Mo at the Σ7 (321)[-111] symmetric tilt grain boundary in fcc Ir, substituting on the most compressed Ir site, one solute atom per 0.83 nm² by r²SCAN (remark: this method missed its lab check) => segregation energy from a substitutional site in bulk Ir (negative if bound) -0.01 eV